Compound  Space group  System  Method  Remark  Result
CdGeP2  Amm2, No. 38  -  r²SCAN-L  -  density of states N(E) averaged over approximately E_F ± 0.4 eV 0.242 states/eV per atom
HfSiO4  Cmmm, No. 65  -  DFT-PBEsol  -  Debye temperature from elastic constants 661.7 K
Ti5Mn3  P4/mmm, No. 123  constrained to the Zr5Mn3 lattice  DFT (r2SCAN)  doubtful  R at 589 nm 45.69 %; refractive index at 589 nm 3.107; imaginary refractive index (589 nm) 2.453; refractive index at 193 nm 1.131; imaginary refractive index (193 nm) 1.715
CoAu4Ni2Cu  P4mm, No. 99  -  DFT (r2SCAN)  doubtful  volume per atom 14.3 Å³/atom